Simulation summary

* the reaction Rh(acac)(CO)2* → Rh(acac)(CO)* + CO* on Rh(111) precovered with 10.2 Si per nm², 1.57 nm² cell, acac: acetylacetonate: r2SCAN+rVV10//rev-vdW-DF2 (remark: the same calculation in rev-vdW-DF2 missed its lab check on clean surfaces' barriers; the slab's lower magnetic state isn't used; it binds differently on the clean surface) energy of the transition state less that on the clean surface, both relative to the gas 0.90 eV
* clean (111) facet of Cu, (diisopropylamino)silane adsorbed on a full inhibitor layer of aniline (bound by aniline → C6H6N* + ½ H2; 5.4 per nm²), less one molecule per cell,, lateral cell area: 1.48 nm²: r2SCAN+rVV10 (remark: not checked against measurements) molecular adsorption energy (negative if bound) -0.39 eV